First-principles data

When interstitial oxygen (O_i) in Mg6SnO8 (space group Fm-3m) is calculated with HSE06 hybrid DFT (remark: The perfect crystal gains by a distortion that a defect or a carrier set off in another calculation, so it is probably unstable at 0 K, and these numbers are for the undistorted form), the transition level (+2/0) above E_v is 0.56 eV, the transition level (+2/0) below E_c is 5.01 eV, the acceptor level (0/-1) above E_v is 4.35 eV, the acceptor level (0/-1) below E_c is 1.23 eV, the double acceptor level (-1/-2) above E_v is 4.57 eV and the double acceptor level (-1/-2) below E_c is 1.00 eV. When an oxygen divacancy (VO–VO) in rutile germania (space group P42/mnm) is calculated with HSE06 hybrid DFT (remark: v_O–v_O(+4) may not be converged), the transition level (+4/+2) above E_v is 1.38 eV and the transition level (+4/+2) below E_c is 2.36 eV. When interstitial oxygen (O_i) in Ba2SrSeO6 (space group Fm-3m) is calculated with r2SCAN with HSE06 band edges (remark: further charges may be stable), the acceptor level (0/-1) above E_v is 3.49 eV, the acceptor level (0/-1) below E_c is 1.07 eV, the double acceptor level (-1/-2) above E_v is 3.55 eV and the double acceptor level (-1/-2) below E_c is 1.01 eV. We ran HSE06 hybrid DFT on Ag on W's site in 2H-WSe2 (space group P63/mmc) and found that its donor level (+1/0) above E_v is 0.21 eV, its donor level (+1/0) below E_c is 1.31 eV, its acceptor level (0/-1) above E_v is 0.69 eV, its acceptor level (0/-1) below E_c is 0.83 eV, its double acceptor level (-1/-2) above E_v is 1.25 eV and its double acceptor level (-1/-2) below E_c is 0.27 eV. We ran PBE0 on the magnesium–fluorine complex (MgSi–FO) in alpha-quartz silicon dioxide (remark: the host may rearrange around F_O–Mg_Si(+2); the host may rearrange around F_O–Mg_Si(+1)) and found that its double donor level (+2/+1) above E_v is 0.89 eV. When a vacancy on the oxygen sublattice (VO) in cubic indium germanate (48f site at (0.42, 0.12, 0.12)) is calculated with DD-RSH-CAM (remark: further charges may be stable), the double donor level (+2/+1) above E_v is 4.12 eV, the double donor level (+2/+1) below E_c is 0.03 eV, the donor level (+1/0) above E_v is 4.15 eV and the donor level (+1/0) below E_c is 0.00 eV. When a vacancy on the phosphorus sublattice (VP) in C2H10N2O6P2Zn2 (space group P21/c) is calculated with r2SCAN+rVV10 with HSE06 band edges, the double acceptor level (-1/-2) above E_v is 3.79 eV, the double acceptor level (-1/-2) below E_c is 3.31 eV, the triple acceptor level (-2/-3) above E_v is 4.90 eV and the triple acceptor level (-2/-3) below E_c is 2.19 eV. We ran PBE0 on the carbon–carbon complex (CN–CB) in boron nitride (space group F-43m) and found that its donor level (+1/0) above E_v is 0.45 eV. We ran HSE06 hybrid DFT on a promethium atom occupying a bismuth lattice site (Pm_Bi) in BiMgVO5 (space group P21/c) (remark: 4f levels left out) and found that its transition level (+2/0) above E_v is 0.49 eV and its transition level (+2/0) below E_c is 3.91 eV. When the titanium–germanium complex (TiSi–GeSi) in 4H-silicon carbide is calculated with r2SCAN meta-GGA, the acceptor level (0/-1) above E_v is 2.77 eV. When copper on the mercury site (CuHg) in CuHg2AlS4 (space group I-4) (crystallographic site 2b, atomic coordinates (0, 0, 0.5)) is calculated with HSE06 hybrid DFT (remark: further charges may be stable), the acceptor level (0/-1) above E_v is 0.44 eV and the acceptor level (0/-1) below E_c is 0.89 eV. When a promethium atom occupying a magnesium lattice site (PmMg) in antifluorite magnesium germanide is calculated with HSE06 hybrid DFT (remark: 4f levels left out), the donor level (+1/0) above E_v is 0.51 eV and the donor level (+1/0) below E_c is 0.00 eV.